Calculated properties

| compound | symmetry | system | theory | remark | result |
|---|---|---|---|---|---|
| SrCuRuGe2 | I-4m2 | - | AM05 | - | density of states within about 0.2 eV of the Fermi level 0.626 states/eV per atom |
| ordered In1.5Al0.5AsBi | No. 156 | on the lattice of In3AlAs2Sb2 | TPSS | - | density of states within about 0.2 eV of the Fermi level 0.117 states/eV per atom |
| WRh2Cu | No. 139 | - | HSE06 | - | density of states within about 0.2 eV of the Fermi level 0.351 states/eV per atom; mean Fermi velocity 6.977 10⁵ m/s |
| ordered Sr2LaAl0.5In0.5O | No. 139 | - | vdW-DF-C09 | - | density of states within about 0.2 eV of the Fermi level 0.417 states/eV per atom |
| MAX-phase Ta2GaC | - | -1.2% uniaxial strain along [1-100] | r2SCAN | - | density of states within about 0.2 eV of the Fermi level 0.349 states/eV per atom; energy relative to the unstrained cell 1.587 meV/atom; uniaxial stress, positive in tension -3.165 GPa |
| CsCl-type iron monosilicide | - | - | TPSS | - | density of states within about 0.2 eV of the Fermi level 0.309 states/eV per atom; mean Fermi velocity 1.606 10⁵ m/s |
| HfZrNbTe6 | No. 156 | -0.8% biaxial strain in the (0001) plane | vdW-DF3-opt2 | - | density of states within about 0.2 eV of the Fermi level 0.483 states/eV per atom |
| Sc2RuPt | No. 123 | +3% biaxial strain in the (100) plane, other dimensions held | SOGGA | doubtful | density of states within about 0.2 eV of the Fermi level 0.242 states/eV per atom; mean Fermi velocity 5.142 10⁵ m/s |
| RuCoNiAl3 | No. 156 | - | optPBE-vdW | - | density of states within about 0.2 eV of the Fermi level 0.485 states/eV per atom |
| TiCoGe | No. 189 | +3.6% biaxial strain in the (0001) plane | PBEsol+SOC | doubtful: the average over energy may be far from the value at the Fermi level itself, and can even change the other way | density of states within about 0.2 eV of the Fermi level 0.892 states/eV per atom |
| V5Mo3 | Pmm2 | on the lattice of Ti5Mo3 | HSE06 | - | density of states within about 0.2 eV of the Fermi level 1.074 states/eV per atom |
| Sr2MnO3 | Immm | +0.5% uniaxial strain along [010] | PBEsol | - | density of states within about 0.2 eV of the Fermi level 0.187 states/eV per atom; spin polarisation near the Fermi level -21.67 %; largest spin moment on one atom 2.766 μB; energy relative to the unstrained cell 0.255 meV/atom; uniaxial stress, positive in tension 1.020 GPa |
| MoIr4Al3 | P4/mmm | - | HSE06 | - | density of states within about 0.2 eV of the Fermi level 0.455 states/eV per atom |
| Heusler TaRu2Al | Fm-3m | - | WC | - | density of states within about 0.2 eV of the Fermi level 0.035 states/eV per atom |
| NbVFe | No. 74 | +2.4% biaxial strain in the (010) plane | PBEsol+SOC | - | density of states within about 0.2 eV of the Fermi level 1.270 states/eV per atom; largest spin moment on one atom 0.938 μB; largest orbital moment on one atom, in size 0.039 μB |
| MoIr2 | No. 63 | - | vdW-DF3-opt1 | - | density of states within about 0.2 eV of the Fermi level 0.644 states/eV per atom |